Calculated properties

[RPBE] Cl diffusion along the coincidence interface of Cu(111) with N-terminated wurtzite AlN(000-1), matched at 13:9 surface cells, rotated by 13.9°, AlN strained by -2.2% and -2.2% (remark: the same calculation in r2SCAN missed its lab check; an idealized interface; the cell's two interfaces act on each other across the thin layer): segregation energy relative to the most stable site in bulk Cu (negative = favourable) = -1.33 eV
[RPBE] interfacial diffusion of Mg at the Cu(111)/TaN(0001) coincidence interface with N-terminated WC-type TaN, matched at 4:3 surface cells, rotated by 30°, TaN strained by -0.6% and -0.6% (remark: the same calculation in r2SCAN missed its lab check; an idealized interface): segregation energy relative to the most stable site in bulk Cu (negative = favourable) = -1.10 eV
[r2SCAN+rVV10] Al diffusion along the coherent interface of Cu(111) with two sheets of h-BN, matched at 1:1 surface cells, rotated by 0°, BN strained by 0.7% and 0.7% (remark: the same calculation in r2SCAN missed its lab check; an idealized interface): segregation energy relative to the most stable site in bulk Cu (negative = favourable) = -0.09 eV
[DFT-r2SCAN] W at the Σ = 17 (410)[001] symmetric tilt boundary in face-centered cubic Cu, 1.26 solute atoms per nm² (remark: this method missed its lab check): lowest segregation energy E_seg,min with respect to the most stable solute site in bulk Cu (negative if bound) = -0.70 eV
[DFT-r2SCAN] interfacial diffusion of C at the Cu(111)/Ti(0001) coincidence interface, matched at 4:3 surface cells, rotated by 30°, Ti strained by -0.6% and -0.6% (remark: this method missed its lab check; an idealized interface; the defect probably lies lower away from the interface): segregation energy relative to the most stable site in bulk Cu (negative = favourable) = -2.27 eV
[DFT-PBEsol] fluorine interfacial diffusion at the coincidence-lattice interface of Cu(111) against Si3N4(0001) in its β phase, matched at 9:1 surface cells, rotated by 0°, Si3N4 strained by -0.3% and -0.3% (remark: the same calculation in r2SCAN missed its lab check; an idealized interface): segregation energy relative to the most stable site in bulk Cu (negative = favourable) = -2.21 eV
[DFT-PBEsol] Ti diffusion along the coincidence interface of Cu(111) with Ti-terminated TiN(111), matched at 4:3 surface cells, rotated by 30°, TiN strained by -2.4% and -2.4% (remark: the same calculation in r2SCAN missed its lab check; an idealized interface): segregation energy relative to the most stable site in bulk Cu (negative = favourable) = -0.13 eV
[RPBE] Al diffusion along the coincidence interface of Cu(111) with bcc Ta(110), matched at 14:10 surface cells, rotated by 10.2°, Ta strained by 3.1% and -2.7% (remark: the same calculation in r2SCAN missed its lab check; an idealized interface): segregation energy relative to the most stable site in bulk Cu (negative = favourable) = -0.06 eV